LAK on r²SCAN geometries run on amorphous-phase InGaZnO4, O atom (bonded to 1 In, 2 Ga and 1 Zn; 3.94 Å from the defect) at interstitial H (charge -1; as H on metal; nearest metals Ga at 1.9 Å, In at 1.9 Å, Ga at 3.2 Å, Ga at 3.2 Å and Ga at 3.4 Å) (remark: such values missed their lab check; a learned potential made the glass; usually not the lowest form at this charge; includes a lasting rearrangement of the glass) finished: ¹⁷O quadrupole coupling C_Q (eQV_zz/h) = 2.91 MHz